DFT results

| Compound | Space group | Method | Result |
|---|---|---|---|
| Sr2CeIrO6 | P21/c | GGA-PBE | density 6.96 g/cm³; energy above competing phases -2 meV/atom; cohesive energy 5.78 eV/atom; states at Fermi level 0.48 per eV per atom |
| Ba4OI6 | P63mc | r2SCAN+rVV10 | density 5.10 g/cm³; energy above competing phases -26 meV/atom; cohesive energy 4.17 eV/atom |